mBEEF gives a substitutional Sn dopant in hexagonal close-packed aluminium (1/48 substitution) an electronic DOS in a window of about ±0.4 eV centered on the Fermi energy of 0.432 states/eV per atom.

LDA predicts that Hf at the Zr position in intermetallic ZrNbV4 [F-43m] (1/4 substitution) (remark: doubtful: it includes the strain energy of another functional's geometry) has a substitution energy of -0.2 eV.

r²SCAN gives a neutral Ta vacancy defect in zinc tantalum nitride ZnTa2N4 [Fd-3m] (28-atom simulation cell) an average displacement of first-nearest-neighbor atoms away from the defect site of 0.202 Å and a largest host-atom relaxation distance of 0.214 Å.

mBEEF gives a neutral Sc vacancy defect (site 2 of 3) in scandium indium nitride Sc2InN3 [Pmmm] (48-atom simulation cell) (remark: doubtful: the moment doesn't fit the electron count, so bands are partly filled on this k-mesh) a net spin magnetization integrated over the cell of 2.433 Bohr magnetons and a maximum local spin moment of 0.326 Bohr magnetons.

MACE-MPA-0 (machine-learned potential) predicts that RbSbS2 [P-1] (remark: without LO-TO splitting) has a highest Γ-point phonon frequency of 327 cm-1.

LDA gives Ca2SnSiO6 [C2/m] an electron effective mass m* of 0.40 m0.

MS-PBEl gives AuPS2 [Pm] (remark: doubtful) an electron effective mass m* of 0.51 m0.

r²SCAN predicts that a neutral Ni-on-Pt antisite defect in intermetallic MgPt2Ni [P4/mmm] (32-atom simulation cell) has an average displacement of first-nearest-neighbor atoms away from the defect site of -0.035 Å and a largest host-atom relaxation distance of 0.056 Å.